non-crystalline In–Ga–Zn oxide with [In]:[Ga]:[Zn] = 5:1:6, O atom (bonded to 1 In and 3 Zn at 1.94 to 2.13 Å), defect-free, melt-quenched sample 7 | r²SCAN with semicore states (remark: such values missed their lab check; a learned potential made the glass) | quadrupole coupling C_Q of ¹⁷O: -1.22 MHz
reaction of H3PO4(aq) with the low-k SiOCH model cluster Si(OSiH3)(OH)2-CH3 that cleaves the Si–C bond, 3 extra explicit water molecules, etchant 1 M, non-lowest alternative pathway, dissociative route | r²SCAN-D4/SMD//B3LYP-D4 (remark: this method missed its lab check; rough, as a constrained structure stands in for a saddle) | Gibbs energy barrier at 25 °C (largest rise from the reactants or any minimum reached first): 159.7 kJ/mol
Mo3Al (Pm-3n), freestanding [100]-oriented nanowire, 0.56 nm in diameter,, 8 atoms per unit cell, composition Al2Mo6 | RPBE on rescaled r²SCAN geometries (remark: this method missed its lab check on elements' work functions) | work function: 3.87 eV
tetragonal barium titanate (P4mm), Ti-site Ag (Ag_Ti) | DFT-HSE06 (remark: the perfect host is probably unstable at 0 K) | distance from the Ag atom to its nearest neighbour, O (charge -2): 2.13 Å | displacement of the Ag atom from the lattice site (charge -2): 0.12 Å | distance from the Ag atom to its nearest neighbour, O (charge -3): 2.25 Å | displacement of the Ag atom from the lattice site (charge -3): 0.02 Å